Calculated properties

Task: estimate the DFT (PBEsol) result for LaLuSe3 (space group Pnma, No. 62).
Answer: computed electronic band gap 1.65 eV

Task: estimate the HSE06 hybrid DFT result for InPbSb (space group P3m1, No. 156).
Answer: computed electronic band gap 0.00 eV

Q: What does HISS give for WMoNiAl (space group F-43m, No. 216)?
A: The computed electronic band gap is 0.00 eV.

Task: estimate the HSE06+D3 result for PNO2F6 (space group Cmmm) (at 0.5 GPa).
Answer: computed electronic band gap 5.38 eV